Computed values

## ScBN2 in Pmmn
SevenNet-l3i5 (machine-learned potential) results
cell volume per atom: 9.9 Å3/atom